Calculated properties

ScPtPdZn in I-4m2, neutral Sc vacancy, 32-atom cell by PBEsol -> density of electronic states g(E) within roughly 0.4 eV on either side of the Fermi level 0.333 states/eV per atom
Nb-Rh compound NbRh in P2₁/m, #11, (0 1 0) surface, film thickness 11.4 Å by LDA -> electron work function 4.81 eV